Calculated properties

MnBr2, Li substituting for Mn in a sheet, 25% Li by PBE+U -> net spin magnetic moment per cell 14 Bohr magnetons, maximum site-projected spin moment 4.433 Bohr magnetons
Al4AgNi2Ru (P4/mmm) by DFT-PBE -> DOS within ~0.4 eV of EF 0.443 states/eV per atom
rutile magnesium difluoride (P42/mnm), (110) surface, film thickness 9.8 Å by DFT-PBEsol -> theoretical minimum direct band gap 5.873 eV [measured: bulk MgF2 (P42/mnm): band gap = 12.0 eV]
γ-phosphorus(V) nitride (Imm2), (100) surface, film thickness 3.9 Å by hybrid DFT (HSE06) -> electron affinity (EA) 4.70 eV
wurtzite indium monoantimonide, (10-10) surface, film thickness 15.9 Å by DFT-PBE -> IP 4.35 eV [measured: InSb (F-43m): ionisation energy = 4.77 eV]
In3PAsSb (Cm), (010) surface, film thickness 6.5 Å by DFT (r2SCAN) -> surface energy per unit area 0.58 J/m²
rock-salt PbSe (Fm-3m) by DFT (r2SCAN) -> formation energy from the elements -0.67 eV per atom [measured: formation enthalpy = -99.5 kJ/mol, or -0.516 eV/atom (298.15 K, recalculated from 473-573 K data, electrochemical cell)]
PbSiGe2 (R3m), (11-20) surface, 4.2 Å film by DFT-PBEsol -> surface energy per unit area 0.64 J/m²